* yttrium aluminum garnet (Y3Al5O12), neutral Y vacancy, Y-rich: r²SCAN unrelaxed formation energy 15.88 eV, change of net moment 3 μB